Compound	Symmetry	Method	Electron band mass [m0]
Si3SnC2	P321	GLLB-SC	0.41